Crystal, Space group, Method, Remark, Result
TaTiSi3C5, Cm, DFT-r2SCAN, -, density 5.324 g/cm³; mean distance to the nearest neighbour 1.919 Å; lattice constant a 10.49 Å; lattice constant b 3.183 Å; lattice constant c 7.994 Å; β of the conventional cell 119.3 °
cadmium magnesium zinc sulfide (Cd2MgZn3S6), #6, DFT-PBEsol, -, density 4.090 g/cm³; mean distance to the nearest neighbour 2.373 Å; lattice constant a 6.808 Å; lattice constant b 3.924 Å; lattice constant c 9.953 Å; β of the conventional cell 103.2 °
ordered Hf1.5Zr2.5InBi, #44, DFT-r2SCAN, -, density 9.983 g/cm³; mean distance to the nearest neighbour 3.080 Å; lattice constant a 5.261 Å; lattice constant b 10.51 Å; lattice constant c 9.859 Å; mean distance from Hf to its 14 nearest neighbours 3.304 Å
Co2NiPt7Pd2, I4mm, DFT-r2SCAN, -, density 17.03 g/cm³; mean distance to the nearest neighbour 2.669 Å; lattice constant a 3.846 Å; lattice constant c 23.13 Å; mean distance from Pt to its 12 nearest neighbours 2.735 Å; mean distance from Ni to its 12 nearest neighbours 2.724 Å
CuIrRu8Ni6, C2/m, DFT-r2SCAN, -, density 11.78 g/cm³; mean distance to the nearest neighbour 2.571 Å; lattice constant a 9.019 Å; lattice constant b 5.225 Å; lattice constant c 9.031 Å; β of the conventional cell 110.2 °
ordered Zr6Al0.5Ga0.5O, #148, DFT-r2SCAN, -, density 6.429 g/cm³; mean distance to the nearest neighbour 2.370 Å; lattice constant a 8.476 Å; lattice constant c 15.24 Å; mean distance from Al to its 12 nearest neighbours 3.137 Å; mean distance from Ga to its 12 nearest neighbours 3.135 Å
La5TlS4, I4/m, DFT-r2SCAN, -, density 6.203 g/cm³; mean distance to the nearest neighbour 2.951 Å; lattice constant a 9.552 Å; lattice constant c 6.028 Å; mean distance from S to its 6 nearest neighbours 3.000 Å
intermetallic Ta5TiIn2, #139, DFT-r2SCAN, -, density 13.24 g/cm³; mean distance to the nearest neighbour 2.855 Å; lattice constant a 4.826 Å; lattice constant c 12.73 Å; mean distance from Ti to its 8 nearest neighbours 2.819 Å; mean distance from Ta to its 8 nearest neighbours 2.872 Å
ordered MgMo0.75W0.25N2, #44, DFT-r2SCAN, -, density 7.312 g/cm³; mean distance to the nearest neighbour 2.125 Å; lattice constant a 2.912 Å; lattice constant b 21.06 Å; lattice constant c 5.044 Å; mean distance from Mo to its 6 nearest neighbours 2.124 Å
intermetallic Au4Ag2Cd3, #12, DFT-r2SCAN, -, density 13.55 g/cm³; mean distance to the nearest neighbour 2.893 Å; lattice constant a 12.76 Å; lattice constant b 4.025 Å; lattice constant c 6.738 Å; β of the conventional cell 108.2 °
Pb8Se3S3Te2, F222, DFT-HSE06, -, density 7.849 g/cm³; mean distance to the nearest neighbour 3.043 Å; lattice constant a 8.743 Å; lattice constant b 12.39 Å; lattice constant c 17.55 Å; mean distance from Se to its 6 nearest neighbours 3.079 Å
ordered Sr1.5Ca0.5SnO4, #38, DFT-HSE06, -, density 5.440 g/cm³; mean distance to the nearest neighbour 2.124 Å; lattice constant a 5.723 Å; lattice constant b 5.723 Å; lattice constant c 12.46 Å; mean distance from Sr to its nearest neighbour 2.363 Å
Ga4Al2As3P3, C2, DFT-PBEsol, -, density 4.201 g/cm³; mean distance to the nearest neighbour 2.385 Å; lattice constant a 5.558 Å; lattice constant b 16.65 Å; lattice constant c 5.557 Å; β of the conventional cell 90.00 °
intermetallic Ta2W3Al6, #38, DFT-r2SCAN, -, density 10.40 g/cm³; mean distance to the nearest neighbour 2.617 Å; lattice constant a 2.738 Å; lattice constant b 4.416 Å; lattice constant c 28.39 Å; mean distance from Ta to its 13 nearest neighbours 2.876 Å
hafnium titanium molybdenum silicide (Hf2Ti3MoSi4), #6, DFT-r2SCAN, -, density 7.418 g/cm³; mean distance to the nearest neighbour 2.519 Å; lattice constant a 6.717 Å; lattice constant b 3.500 Å; lattice constant c 6.750 Å; β of the conventional cell 90.62 °
Cs5KS6, Amm2, DFT-r2SCAN, -, density 3.215 g/cm³; mean distance to the nearest neighbour 2.774 Å; lattice constant a 6.382 Å; lattice constant b 16.00 Å; lattice constant c 9.063 Å; mean distance from K to its 6 nearest neighbours 3.270 Å
cesium potassium tin fluoride (CsKSnF6), #156, DFT-PBEsol, -, density 4.254 g/cm³; mean distance to the nearest neighbour 2.194 Å; lattice constant a 6.126 Å; lattice constant c 4.861 Å; mean distance from K to its 12 nearest neighbours 3.092 Å; mean distance from Cs to its 12 nearest neighbours 3.081 Å
intermetallic La2CoIr5Rh4, #71, DFT-PBEsol, -, density 14.06 g/cm³; mean distance to the nearest neighbour 2.625 Å; lattice constant a 5.305 Å; lattice constant b 8.551 Å; lattice constant c 8.902 Å; mean distance from Ir to its 8 nearest neighbours 2.628 Å
Cs2UI2Br4, #139, DFT-PBEsol, -, density 4.967 g/cm³; mean distance to the nearest neighbour 3.071 Å; lattice constant a 7.948 Å; lattice constant c 11.40 Å; mean distance from Br to its nearest neighbour 2.739 Å; mean distance from I to its nearest neighbour 2.995 Å
intermetallic Hf3V, #225, DFT-r2SCAN, "doubtful: the run may have ended in a false, metastable or unconverged electronic or spin state", density 12.36 g/cm³; mean distance to the nearest neighbour 2.947 Å; lattice constant a 6.806 Å; mean distance from V to its 8 nearest neighbours 2.947 Å; mean distance from Hf to its 8 nearest neighbours 2.947 Å
WTeO6, R-3, DFT-r2SCAN, -, density 6.960 g/cm³; mean distance from Te to its 6 nearest neighbours 1.900 Å; mean distance from W to its 6 nearest neighbours 1.905 Å
ordered Zr1.5Ti0.5TaGe2, #38, DFT-r2SCAN, -, density 9.074 g/cm³; mean distance to the nearest neighbour 2.631 Å; lattice constant a 3.716 Å; lattice constant b 9.847 Å; lattice constant c 9.743 Å; mean distance from Ti to its 6 nearest neighbours 2.716 Å
CuAgTlAlS4, #82, DFT-r2SCAN, -, density 5.084 g/cm³; mean distance to the nearest neighbour 2.344 Å; lattice constant a 5.682 Å; lattice constant c 10.74 Å; mean distance from Ag to its 4 nearest neighbours 2.552 Å; mean distance from Cu to its 4 nearest neighbours 2.302 Å
RhNiSiGe3, #8, DFT-r2SCAN, -, density 7.239 g/cm³; mean distance to the nearest neighbour 2.424 Å; mean distance from Si to its 4 nearest neighbours 2.458 Å; mean distance from Ge to its 4 nearest neighbours 2.484 Å
K3RbCd2Cl4Br4, Amm2, DFT-HSE06, -, density 3.206 g/cm³; mean distance to the nearest neighbour 2.862 Å; lattice constant a 7.442 Å; lattice constant b 7.441 Å; lattice constant c 16.63 Å; mean distance from Rb to its 9 nearest neighbours 3.594 Å
BaPbSrCaTe4, #10, DFT-r2SCAN, -, density 5.429 g/cm³; mean distance to the nearest neighbour 3.318 Å; lattice constant a 8.185 Å; lattice constant b 4.733 Å; lattice constant c 8.226 Å; β of the conventional cell 109.4 °
ordered Ba0.125Ca0.875Pb2, #6, DFT-r2SCAN, -, density 8.108 g/cm³; mean distance to the nearest neighbour 3.218 Å; lattice constant a 9.258 Å; lattice constant b 7.038 Å; lattice constant c 11.74 Å; β of the conventional cell 92.54 °
intermetallic Mo4Pd7Pt, #5, DFT-r2SCAN, -, density 12.30 g/cm³; mean distance to the nearest neighbour 2.726 Å; lattice constant a 9.147 Å; lattice constant b 8.234 Å; lattice constant c 4.811 Å; β of the conventional cell 99.31 °
Mg3Zn3Se5O, #155, DFT-r2SCAN, -, density 4.363 g/cm³; mean distance to the nearest neighbour 2.344 Å; lattice constant a 7.296 Å; lattice constant c 16.84 Å; mean distance from O to its 5 nearest neighbours 2.226 Å; mean distance from Se to its 5 nearest neighbours 2.678 Å
ordered Hf0.25Zr1.75S, #8, DFT-r2SCAN, -, density 6.453 g/cm³; mean distance to the nearest neighbour 2.645 Å; lattice constant a 24.52 Å; lattice constant b 3.434 Å; lattice constant c 5.954 Å; β of the conventional cell 104.0 °
intermetallic PtAuMgAg, #10, DFT-r2SCAN, -, density 13.07 g/cm³; mean distance to the nearest neighbour 2.779 Å; mean distance from Ag to its 12 nearest neighbours 2.869 Å; mean distance from Mg to its 12 nearest neighbours 2.869 Å
Ba2SrCaBi2, P-4m2, DFT-r2SCAN, -, density 5.502 g/cm³; mean distance to the nearest neighbour 3.551 Å; mean distance from Ca to its 8 nearest neighbours 3.552 Å; mean distance from Sr to its 8 nearest neighbours 3.552 Å